{"formula": "the gas-phase dissociative electron attachment e⁻ + CuCp(NMe3) → CuCp⁻ + NMe3", "xc": "r²SCAN-D4//ωB97X-D3(BJ)", "remark": "not checked against measurements; a structure keeps a stray imaginary mode", "thermochemical threshold energy at 0 K [eV]": 0.73}
{"formula": "amorphous oxide with a metal composition of In:Ga:Zn = 10:1:1", "case": "O atom (bonded to 3 In and 1 Zn; 3.28 Å from the defect) at interstitial H (charge +1; as a hydroxyl; nearest metals In at 2.5 Å, In at 2.6 Å, In at 2.7 Å, In at 2.9 Å and In at 3.1 Å)", "xc": "HSE06 on r²SCAN geometries", "remark": "such values missed their lab check; a learned potential made the glass; includes a lasting rearrangement of the glass", "quadrupole coupling C_Q of ¹⁷O [MHz]": 3.30}
{"formula": "forward reaction of the aqueous equilibrium Si(NH2)3(NHSi(NH2)3) + H2O ⇌ Si(NH2)4 + Si(OH)(NH2)3", "case": "solutes in molecular (undissociated) form, 1 M in pure water, implicit solvation only", "xc": "ωB97M-V/C-PCM//B3LYP-D4", "remark": "checked against only a few measurements", "Gibbs energy of reaction at 25 °C [kJ/mol]": -48.2}
{"formula": "La4B4Cl5", "sg": "C2/m", "case": "r2SCAN structure, axes b < c < a", "xc": "HSE06 + Boltzmann transport with a constant mean free path", "remark": "not checked against measurements", "transverse orbital magnetoresistance Δρ/ρ (averaged over three axes, with field times mean free path at 100 T nm) [%]": 1.8, "transverse orbital magnetoresistance Δρ/ρ (averaged over three axes, with field times mean free path at 1000 T nm) [%]": 52, "longitudinal orbital magnetoresistance Δρ/ρ (averaged over three axes, with field times mean free path at 100 T nm) [%]": 1.5, "longitudinal orbital magnetoresistance Δρ/ρ (averaged over three axes, with field times mean free path at 1000 T nm) [%]": 24}